Simulation summary

* NZr (P6₃/mmc), V_Zr×, 36-site supercell, μ_Zr at the Zr-rich limit: optB88-vdW (remark: doubtful: it includes the strain energy of another functional's geometry) E_form 4.22 eV
* SZn (Imm2), V_Zn×, 32-atom supercell at +0.75% equibiaxial strain parallel to (110), Zn-rich growth conditions: GGA-PBEsol E_form 4.13 eV
* Sn (P6₃/mmc), V_Sn× (site 1 of 2), 32-atom host supercell, chemical potentials taken from the elemental phases: GGA-PBEsol E_form 1.80 eV
* C₃Hf₂Sc (P3̄m1), V_Sc×, 24-atom host supercell, chemical potentials taken from the elemental phases: PET-OMAD-S (machine-learned potential) E_form 8.51 eV
* S₃TeW₂ (P3m1), V_W× (next to 3 S and 3 Te), 24-atom host supercell, chemical potentials taken from the elemental phases: DFT-LDA (remark: doubtful: it includes the strain energy of another functional's geometry) E_form 3.14 eV
* C₈Si₇Sn (Pm), V_Si× (site 7 of 7), 32-atom host supercell, chemical potentials taken from the elemental phases: PET-OMat-S (machine-learned potential) E_form 6.94 eV
* Cd₃O₅Si (P4/nmm), V_O× (2-fold site), 36-atom host supercell, chemical potentials taken from the elemental phases: MACE-MPA-0 (machine-learned potential) E_form 4.72 eV
* AlFe₂Mn (I4/mmm), Fe_Mn×, 32-atom host supercell, chemical potentials taken from the elemental phases: GGA-PBEsol E_form 0.35 eV
* WMo3Se5Te3 (P3m1), neutral H interstitial, 36-atom cell, from the pure elements: DFT-LDA (remark: doubtful: it includes the strain energy of another functional's geometry) E_form 0.57 eV
* α-AlCaF₅, V_Al×, 28-atom host supercell, chemical potentials taken from the elemental phases: SevenNet-l3i5 (machine-learned potential) E_form 16.21 eV
* CdHgSSe (R3m), Hg_Cd×, 28-atom host supercell, chemical potentials taken from the elemental phases: PET-MAD-S 1.6 (machine-learned potential) E_form 1.07 eV
* BaGe₂SrZn₂ (P6̄m2), Geᵢ×, 24-atom host supercell, chemical potentials taken from the elemental phases: optB88-vdW E_form 1.16 eV
* Co₂NiS₄ (I4₁/amd), V_S×, 28-atom host supercell, chemical potentials taken from the elemental phases: GGA-PBEsol (remark: doubtful: it includes the strain energy of another functional's geometry) E_form 2.96 eV
* Ge₃Si₂Sn (P3m1), Oᵢ×, 24-atom host supercell, chemical potentials taken from the elemental phases: WC (remark: doubtful: it includes the strain energy of another functional's geometry) E_form -2.05 eV
* Al₄AsSb₃ (I4̄2m), Sb_As×, 32-atom host supercell, chemical potentials taken from the elemental phases: PET-OMat-S (machine-learned potential) E_form 0.66 eV
* Mg2Ni3Ga (R-3m), neutral Mg vacancy, 24-atom cell, from the pure elements: vdW-DF-cx (remark: doubtful: it includes the strain energy of another functional's geometry) E_form 2.31 eV